Compound & Symmetry & Case & Method & Remark & Result & experimental value \\
\hline
Ti$_2$O$_3$ & #15 & - & r2SCAN+U & - & G 72 GPa; modulus of elasticity in tension 191 GPa & Ti2O3 (R-3c): shear modulus 94.5 GPa \\
Nb2MoRu & Fm-3m & - & r²SCAN & - & crystallographic density D$_x$ 9.82 g cm⁻³; E$_{compound}$ − E$_{competing}$ phases -31 meV atom⁻¹; cohesive energy (E$_{coh}$) 6.48 eV/atom; density of states at the Fermi level 0.43 per eV per atom & - \\
Ca$_4$N$_2$BrF & #166 & - & AFQMC on cohesion (with the RPA's size correction) & - & AFQMC cohesive energy 4.29 eV/atom; proportion of the cohesion energy arising from correlation effects 39 % & - \\
La$_3$RhPd & #14 & - & r²SCAN & - & G 12 GPa; modulus of elasticity in tension 34 GPa & - \\
TaCo$_4$Be$_3$ & #123 & - & r²SCAN & - & crystallographic density D$_x$ 9.21 g cm⁻³; E$_{compound}$ − E$_{competing}$ phases 9 meV atom⁻¹; cohesive energy (E$_{coh}$) 4.98 eV/atom; density of states at the Fermi level 0.27 per eV per atom & - \\
Be2GeSiP4 & I-4 & - & r²SCAN & - & K$_0$ 95 GPa & - \\
EuMg$_2$H$_6$ & #123 & - & r²SCAN & - & volume expansion on H insertion, relative to the empty host 19.9 %; average binding energy per H atom 0.72 eV; energy above the convex hull of competing phases for the host emptied of all hydrogen 309 meV atom⁻¹ & - \\
Ca$_3$UAs$_4$ & #139 & - & r2SCAN+rVV10 & - & enthalpy of formation -1.20 eV/atom & - \\
Zr$_2$TiC$_2$(010) slab & #12 & - & r²SCAN & - & WF 3.15 eV & - \\
Ruddlesden-Popper Sr3Fe2O6 & I4/mmm & - & HSE & - & calculated band gap 3.25 eV & - \\
BaSm$_2$CoO$_5$ & #71 & - & r2SCAN+U & 4f moments left out & net magnetic moment μ 0.00 μB per atom & - \\
AsF$_5$(10$\bar{1}$0) slab & #194 & - & r2SCAN+rVV10 & - & ionization energy 10.56 eV & - \\
Hf$_2$Co$_{17}$ & #166 & - & r²SCAN & - & crystallographic density D$_x$ 9.94 g cm⁻³; E$_{compound}$ − E$_{competing}$ phases 39 meV atom⁻¹; cohesive energy (E$_{coh}$) 4.97 eV/atom; density of states at the Fermi level 0.70 per eV per atom & - \\
NaZn$_2$InTe$_4$ & #121 & - & r2SCAN+rVV10 & - & K$_0$ 38 GPa & - \\
KTaOCl4 & C2 & - & r²SCAN & - & G 11 GPa; modulus of elasticity in tension 26 GPa & - \\
alpha-KAlH$_4$ & - & - & HSE & - & calculated E$_g$ (direct) 6.22 eV & - \\
calcio-olivine (Ca$_2$SiO$_4$) & - & - & derived from the RPA on formation and cohesion (on r2SCAN's orbitals) & - & RPA-calculated energy of formation per atom of oxygen -5.87 eV & - \\
fluorite-type MnF$_2$(111) slab & - & - & r2SCAN+U & - & E$_{surf}$ 0.46 J/m^2 & - \\
MnFe2Ge3 & Cmmm & - & r²SCAN & - & calculated band gap 0.00 eV & - \\
BiScO4 & Cmmm & - & a learned potential, at 300 K with vibrations, on a structure that the potential relaxed and DFT didn't & - & finite-temperature volume V at 300 K (MLIP, vibrations included) 12.68 Å³ per atom & - \\
ZnAlPS & #160 & - & r²SCAN & - & net magnetic moment μ 0.00 μB per atom & - \\
KCuPO4·H2O & P21/c & double counting: following, bands: pbesol, kelvin: 600 & PBEsol+DMFT at 600 K, paramagnetic & - & DMFT persistent local moment 0.87 μ_B; largest equal-time local moment ⟨m_z²⟩^(1/2) from dynamical mean-field theory (DMFT) 0.94 μ_B & - \\
Er$_2$Co$_2$Al & #71 & - & r²SCAN & 4f moments left out & net magnetic moment μ 0.00 μB per atom & - \\
SiI2Br & Pnma & (101) surface & r2SCAN+rVV10 & - & E$_{surf}$ 0.10 J/m^2 & - \\